Calculated properties

## rhombohedral Hf5Sc3P8 [R-3m, No. 166]
DFT (r2SCAN) results
mean Bader basin volume (Sc): 10.4 Å³
mean Bader basin volume (Hf): 13.2 Å³
mean Bader basin volume (P): 24.0 Å³

## tetragonal GaIr3 [I4/mmm, No. 139]
DFT (r2SCAN) results
mean Bader basin volume (Ir): 15.6 Å³
mean Bader basin volume (Ga): 9.7 Å³